First-principles data

We ran HSE on a chemically disordered alloy of CdSe1−xTex (x = 0.25) (space group P63mc, no. 186) and found that its computed band gap is 1.45 eV. We ran r2SCAN with HSE06 band edges on an oxygen self-interstitial (O_i) in delafossite RhCuO2 (space group R-3m, no. 166) (in the growth that favours it most) (remark: further charges may be stable) and found that its formation energy with Fermi level in mid gap is 1.29 eV. We ran HSE on a (11-1) slab of monoclinic PdSeO4 (space group C2/c, no. 15) (O (out of SeO2) termination above SeO (out of SeO2) and O, from the bulk band edges) and found that its electron affinity is 4.89 eV. We ran r²SCAN on a (103) slab of tetragonal Ni2LaSi2 (space group I4/mmm, no. 139) (Ni termination above Si) and found that its surface energy is 1.24 J/m2. When the (101) surface of MgAl2SiN4 (space group I-42m) (ending in half a plane of Mg over N) is calculated with r²SCAN, the surface energy is 3.03 J/m2. We ran r²SCAN on a (100) slab of cubic InAgCuY (space group F-43m, no. 216) (YIn termination above CuAg and, on the other side, CuAg termination above YIn) and found that its mean surface energy is 1.30 J/m² and its mean tensile surface stress averaged over directions is 1.6 N/m. We ran r2SCAN with HSE06 band edges on an interstitial magnesium atom (Mg_i) in α-Ge (in the growth that favours it most) (remark: further charges may be stable) and found that its formation energy with Fermi level at valence band top (charge +2) is 1.74 eV, its formation energy with Fermi level at valence band top (charge +1) is 2.50 eV and its formation energy with Fermi level at valence band top (charge 0) is 3.26 eV. When a complex of fluorine substituting for oxygen and an interstitial fluorine atom (F_O–F_i) in low quartz (SiO2) is calculated with HSE (remark: F_i can rearrange into a lower defect), the binding energy (positive if they attract) (F_O(+1) + F_i(-1) → F_O–F_i(0)) is 3.17 eV and the binding energy (positive if they attract) (F_O(-1) + F_i(-1) → F_O–F_i(-2)) is -0.61 eV. We ran r2SCAN+U on a chemically disordered alloy of VxRu1−xO2 (x = 0.25) (space group P42/mnm, no. 136) and found that its volume is 10.4 Å³/atom. We ran r²SCAN on a (010) slab of orthorhombic NiMg2La (space group Cmcm, no. 63) (La termination above 2 Mg) and found that its work function is 2.65 eV. When tin substituting for antimony (Sn_Sb) in cubic Cu3Y3Sb4 (space group I-43d, no. 220) is calculated with HSE, the transition level above valence band (0/-1) is 0.01 eV and the transition level below conduction band (0/-1) is 0.61 eV. We ran r2SCAN with HSE06 band edges on V vacancy in ε-Ag2V4O11 (space group C2/m) (site 4i at 0.15 0 0.15, in equilibrium with the phases into which the crystal would decompose) and found that its formation energy with Fermi level in mid gap is 4.04 eV.